First-principles data

Task: estimate the DFT-LDA result for AlCu2Te4Zn [I-42m, tetragonal].
Answer: DOS near E_F (about ±0.4 eV) 0.445 states/eV per atom

Q: What does r2SCAN+D3(BJ)-ATM give for the neutral point defect Sb_i in BiLa2Pd4Sb3 [P-4m2, tetragonal] (30-atom supercell)?
A: The DOS near E_F (about ±0.4 eV) is 0.410 states/eV per atom.

Task: estimate the DFT (PBEsol) result for Ge6Mo2NbSi2W [Imm2, orthorhombic].
Answer: DOS near E_F (about ±0.4 eV) 0.298 states/eV per atom and mixing energy relative to WMoSiGe3 and NbMoSiGe3 in the Amm2 structure -0.718 meV per atom

Q: What does r2SCAN+rVV10 give for MoVS3Te [P3m1]?
A: The DOS near E_F (about ±0.4 eV) is 0.250 states/eV per atom, the spin polarization around the Fermi energy is -9.48 % and the maximum local spin moment is 1.172 μB.

Q: What does HSE06+D3(BJ) give for As substituting for Te in 1T-HfTe2 [P-3m1] (1 in 18)?
A: The DOS near E_F (about ±0.4 eV) is 0.150 states/eV per atom.

Q: What does BEEF-vdW give for the point defect Mg_Al in Heusler AlNbRu2 (site fraction 1/8)?
A: The DOS near E_F (about ±0.4 eV) is 0.273 states/eV per atom.

Q: What does vdW-DF3-opt1 give for BiCu3S4 [I-42m, tetragonal]?
A: The DOS near E_F (about ±0.4 eV) is 0.593 states/eV per atom.

Q: What does DFT-LDA give for Bi2GaHf6 [P-62m, hexagonal]?
A: The DOS near E_F (about ±0.4 eV) is 0.421 states/eV per atom.

Task: estimate the DFT (PBEsol) result for Pt substituting for Cu in Ti3Cu2Al [P4/mmm] (1 in 8).
Answer: DOS near E_F (about ±0.4 eV) 1.039 states/eV per atom

Q: What does HSE06 hybrid DFT give for the point defect Ge_Sn in AuIn3SbSn [Pmm2, orthorhombic] (site fraction 1/4)?
A: The DOS near E_F (about ±0.4 eV) is 0.420 states/eV per atom.

Task: estimate the HSEsol result for the point defect Mg_In in Al3Au2In [P-4m2, tetragonal] (site fraction 1/4).
Answer: DOS near E_F (about ±0.4 eV) 0.266 states/eV per atom

Task: estimate the r2SCAN+SOC result for the neutral point defect V_La in Ga2LaSc [P4/mmm, tetragonal] (32-atom supercell).
Answer: DOS near E_F (about ±0.4 eV) 0.594 states/eV per atom

Task: estimate the r2SCAN+rVV10 result for the neutral point defect V_O (site 2 of 2) in Cu3La4O4S4 [Fmm2, orthorhombic] (30-atom supercell).
Answer: DOS near E_F (about ±0.4 eV) 0.005 states/eV per atom

Q: What does rev-vdW-DF2 give for a neutral B interstitial in BaSrCa2Pt [P4/mmm] (30-atom cell)?
A: The DOS near E_F (about ±0.4 eV) is 0.824 states/eV per atom.

Q: What does DFT (PBEsol) give for the neutral point defect V_Ni (site 2 of 4) in CoNi9Pd2 [P4/mmm, tetragonal] (48-atom supercell)?
A: The DOS near E_F (about ±0.4 eV) is 1.410 states/eV per atom, the spin polarization around the Fermi energy is -63.07 % and the maximum local spin moment is 1.835 μB.

Task: estimate the DFT (PBEsol) result for Fe2RhZr3 [P4/mmm, tetragonal].
Answer: DOS near E_F (about ±0.4 eV) 0.697 states/eV per atom, spin polarization around the Fermi energy 27.28 % and maximum local spin moment 0.717 μB

Task: estimate the HSEsol result for As5In6Sb [P-1, triclinic].
Answer: DOS near E_F (about ±0.4 eV) 0.407 states/eV per atom

Q: What does HSE06 hybrid DFT give for 1T-palladium diselenide?
A: The DOS near E_F (about ±0.4 eV) is 0.283 states/eV per atom.

Task: estimate the r2SCAN meta-GGA result for the neutral point defect V_Zn (next to 10 Ag) in Ag9LaZn3 [P-1, triclinic] (26-atom supercell).
Answer: DOS near E_F (about ±0.4 eV) 0.371 states/eV per atom

Q: What does N12 give for a neutral Co-on-Ge antisite in Ru3Co3Ge2Si4 [Amm2] (36-atom cell)?
A: The DOS near E_F (about ±0.4 eV) is 0.612 states/eV per atom, the spin polarization around the Fermi energy is -4.66 %, the total magnetic moment per cell is 5.73 μB and the maximum local spin moment is 1.132 μB.

Task: estimate the HSE03 result for a neutral Zr-on-Ag antisite in ZrAgZn2 [P4/mmm] (32-atom cell).
Answer: DOS near E_F (about ±0.4 eV) 0.490 states/eV per atom

Q: What does r2SCAN meta-GGA give for the point defect Co_Si in nickel monosilicide (NiSi) [Pmmn, orthorhombic] (doped with 12.5% cobalt)?
A: The DOS near E_F (about ±0.4 eV) is 0.298 states/eV per atom, the spin polarization around the Fermi energy is -2.74 %, the total magnetic moment per cell is 1.747 μB and the maximum local spin moment is 1.398 μB.

Q: What does BEEF-vdW give for vanadium substituting for Mo (next to 4 Mo and 4 Nb) in Mo4Nb2W [R3m, rhombohedral] (site fraction 1/16)?
A: The DOS near E_F (about ±0.4 eV) is 0.560 states/eV per atom.

Q: What does HSE06 hybrid DFT give for Ba3MnN3 [P63/m, hexagonal] (remark: doubtful: the cells may be in different spin or electronic states, so their differences needn't come from the stated change)?
A: The DOS near E_F (about ±0.4 eV) is 0.237 states/eV per atom, the spin polarization around the Fermi energy is 62.36 % and the maximum local spin moment is 1.481 μB.

Q: What does HSE06 hybrid DFT give for Na substituting for Zr in ZrRu3C [Pm-3m] (1 in 8)?
A: The DOS near E_F (about ±0.4 eV) is 0.237 states/eV per atom.

Q: What does optPBE-vdW give for the point defect Sb_Se in Ag2Ba2NiO2Se2 [I4/mmm, tetragonal] (site fraction 1/8)?
A: The DOS near E_F (about ±0.4 eV) is 0.567 states/eV per atom, the spin polarization around the Fermi energy is -39.90 %, the total magnetic moment per cell is 4.895 μB and the maximum local spin moment is 1.182 μB.

Q: What does r2SCAN meta-GGA give for the neutral point defect Zr_i in InNZr4 [P2/m, monoclinic] (24-atom supercell) (remark: doubtful: the average over energy may be far from the value at the Fermi level itself, and can even change the other way)?
A: The DOS near E_F (about ±0.4 eV) is 0.702 states/eV per atom.

Q: What does r2SCAN meta-GGA give for Ga substituting for Al in Pt2PdAl [Fmmm] (1 in 8)?
A: The DOS near E_F (about ±0.4 eV) is 0.528 states/eV per atom.

Task: estimate the r2SCAN+SOC result for the point defect Lu_Mo in molybdenum diphosphide (MoP2) [Cmc21, orthorhombic] (site fraction 1/12).
Answer: DOS near E_F (about ±0.4 eV) 0.230 states/eV per atom

Q: What does DFT-LDA give for the neutral point defect In_i in Co3In2O8 [C2/m, monoclinic] (26-atom supercell) (remark: doubtful: a label or description may not fit the structure that was computed)?
A: The DOS near E_F (about ±0.4 eV) is 0.599 states/eV per atom, the spin polarization around the Fermi energy is -15.18 %, the total magnetic moment per cell is 2.305 μB and the maximum local spin moment is 0.990 μB.

Task: estimate the r2SCAN meta-GGA result for the point defect Rh_Au in AuNb3 [Pm-3n, cubic] (site fraction 1/8).
Answer: DOS near E_F (about ±0.4 eV) 1.095 states/eV per atom

Q: What does HSE06 hybrid DFT give for Mg5Y [R32, rhombohedral]?
A: The DOS near E_F (about ±0.4 eV) is 0.497 states/eV per atom.